At the HSE06 on r2SCAN geometries level, shear displacement of 1/6[11-2] across the (111) slip plane in BP in No. 216 (twinning-type slip in the glide set, adjacent to an intrinsic stacking fault) (remark: not checked against measurements) shows an unstable stacking fault energy γ_usf relative to the perfect crystal, relaxed only along the fault normal of 3095 mJ/m² and a generalized stacking fault energy (GSFE) at the end of the slip path, referenced to the perfect crystal, relaxed only normal to the fault plane of 45.4 mJ/m². According to TASK, V_O near the interfaces of SiO2 on polar-terminated GaN (amorphous SiO2 on GaN(000-1) (N face), interface no. 2, 4.8 Å from the interface into the SiO2, site with 2 Si nearest neighbours) (remark: one site in one model; a metastable level in HSE06; a nearby site is lower; a lower state of another sort isn't counted; the same calculation in HSE06 missed its lab check) has a +2/+1 trap level above the GaN valence band edge of 0.93 eV. According to r2SCAN, Ru on Mo's site in MoSi2 in I4/mmm has a q_Bader(Ru) of -0.69 e, a μ(Ru) of 0.0 Bohr magnetons, a relaxation volume of -2.3 Å3, a nearest Ru–Si separation of 2.63 Å and a nearest Ru–Mo separation of 3.17 Å. At the r2SCAN+rVV10 level, EtOH adsorbed on β-Si3N4(0001) with 6.0 F and 6.0 NH per nm² (adsorbed as the whole molecule, 0.67 per square nanometre) shows a smallest H-acceptor separation among adsorbate-donated O-H···F hydrogen bonds of 1.95 Å. According to LDA on r2SCAN+rVV10 geometries, a free-standing (001)-cut slab of Pbca TiO2 (brookite) containing 6 layers of metal atoms (Miller indices refer to a 9.2 × 5.4 × 5.1 Å cell, 1 O per 50 Å² cell on each surface replaced by 2 F each) (remark: not checked against measurements) has a surface energy σ (mean of both faces, relative to the crystal and free HF and H2O at 0 K) of 0.63 J m-2, an oxygen-to-fluorine substitution energy of the bare film per O replaced by 2 F (reactant HF, byproduct H2O, negative if favorable) of -2.162 eV and an absolute vacuum-level difference between the two surfaces of 0.00 eV. At the transition-state theory on r2SCAN+rVV10 level, the reaction [C6H13S]* + HfCl4 → Cl* + [C6H13S]HfCl3 at a full inhibitor layer of hexanethiol (bound by HexSH → C6H13S* + ½ H2; 5.7 per nm²) on bare ruthenium(0001) (at a gas pressure of 10 Pa, in a 1.57 nm² simulation cell) (remark: not checked against measurements; from a constrained structure, not a true saddle; the top may be a constrained point on the way into the layer; with estimated vibrations) shows an Arrhenius E_a of the reaction from the adsorbed state at 250 °C of 2.53 eV, a log10 of the forward prefactor in s⁻¹ at 250 °C, with the adsorbed state as the initial state of 12.1, a log k (base 10, k in s⁻¹) for the surface reaction from the adsorbed state at 250 °C of -12.4 and a log10 of the reaction probability at 250 °C of -27.1. According to r2SCAN+rVV10, tetragonal (P42/nmc) Hf0.5Zr0.5O2 with Mg on 6.25% of the cation sites and compensating vacancies on 3.12% of the O sites (clamped to the polar phase's (001) plane at -2% biaxial strain, in its own lowest orientation, one quasi-random Hf15Zr15Mg2O62 cell) (remark: the tetragonal cell is distorted, and is tetragonal only on average) has an average effective coordination number of Mg of 4.9, an average first-shell bond length of Mg of 2.043 Å, an average effective coordination number of Hf of 6.5, an average first-shell bond length of Hf of 2.120 Å, an average effective coordination number of Zr of 6.8 and an average first-shell bond length of Zr of 2.149 Å. According to r2SCAN ΔSCF on r2SCAN+rVV10 geometries, an I atom (in HfI3; bonded to Hf; accepting an H bond from O; one of 3 alike) of the adsorbed product of the step O-H* + HfI4 → O-HfI3* + HI on α-cristobalite SiO2(101) slab with single (Q3) silanols at a coverage of 4.9 nm⁻² (surface coverage 0.61 nm⁻²) (remark: not checked against measurements; the product may have lower forms) has a ΔE_B(I 3d5/2) relative to Hf-bonded I in HfI4 gas of -1.00 eV, an initial-state contribution to the iodine 3d5/2 chemical shift from iodine bonded to hafnium in HfI4 vapour of -0.49 eV and a screening term in ΔE_B(I 3d5/2) relative to Hf-bound I in HfI4(g) of -0.51 eV. At the r2SCAN+rVV10//rev-vdW-DF2 level, the reaction Ti(CH3CH(CH3)O)4(NH3)* → Ti(CH3CH(CH3)O)3(NH3)* + CH3CH(CH3)O* on N/Ti-terminated TiN(100) (remark: the same calculation in rev-vdW-DF2 missed its lab check) shows an activation energy from the adsorbed reactant of 1.22 eV. At the HSE06 on r2SCAN geometries level, the CTB on (111) in ZnS in No. 216 (rotation twin, hole density of 2×10²⁰ /cm³ in the valence band) (remark: not checked against measurements; the cell has little or no gap) shows a planar fault energy of 2.4 mJ/m². According to r2SCAN, a Ga substitutional (Ga_Ge) in Ge (charge state -1) has a Ga displacement from the ideal lattice site of 0.00 Å. According to LDA, monoclinic (P21/c) ZrO2 with S on 6.25% of the anion sites (fully relaxed Zr32O60S4 supercell) (remark: not checked against measurements) has a mean electronic dielectric constant of 5.91.